First-principles data

* H solute at the Σ13 (320)/[001] symmetrical tilt grain boundary of fcc Cu, one solute atom per 0.69 nm²: DFT (r2SCAN) (remark: this method missed its lab check) segregation energy from an interstitial site in bulk Cu (negative if bound) (most stable site) -0.26 eV